First-principles data

SnBiSbTe4, Ge substituting for Bi in a sheet, 1 in 4; HSE06 hybrid DFT; computed widest gap near the Fermi level: 0.959 eV; computed gap between filled and empty levels: 0.000 eV
AgCrTiS$_{4}$ (silver chromium titanium sulfide) (space group P2, No. 3); HSE06 hybrid DFT; computed widest gap near the Fermi level: 1.026 eV; computed gap between filled and empty levels: 1.026 eV; largest spin moment on one atom: 2.936 μB
LiNbO3-type ZnTiO$_{3}$; TPSSh; computed widest gap near the Fermi level: 4.004 eV; computed gap between filled and empty levels: 4.004 eV [observed: ZnTiO3 (R-3): band gap = 3.1 eV]
AgAlSe2 (space group P-4m2), neutral Se vacancy, 32-atom cell; SCAN+rVV10; computed widest gap near the Fermi level: 1.076 eV; computed gap between filled and empty levels: 1.076 eV [observed: undoped AgAlSe2 (chalcopyrite, I-42d): band gap = 2.55 eV]